## ZrFeNi$_{4}$ [F$\bar{4}$3m]
r2SCAN results
log moment slope with log volume: 0.60
hydrostatic bulk modulus: 191 GPa

## Ba$_{3}$P$_{2}$ [I$\bar{4}$2d]
r2SCAN+rVV10 results
electron density of states mass: 0.73 m_e
effective density of conduction states at 300 K: 1.6e+19 per cm³
distance to the next conduction band: 0.32 eV
hole mass: 1.0 m_e
hole density of states mass: 1.4 m_e
effective density of valence states at 300 K: 4.2e+19 per cm³

## Ca$_{5}$Pd$_{2}$Au [I4/mcm]
r2SCAN results
nearest neighbours (Pd–Pd): 2.73 Å
nearest neighbours (Ca–Pd): 3.00 Å
nearest neighbours (Ca–Au): 3.26 Å

## La$_{6}$RhAu$_{2}$C [P2$_{1}$/c]
r2SCAN results
field gradient Vzz (Rh): -1.20 ×10²¹ V/m²
field gradient's asymmetry (Rh): 0.67
field gradient Vzz (C): -0.39 ×10²¹ V/m²
field gradient's asymmetry (C): 0.70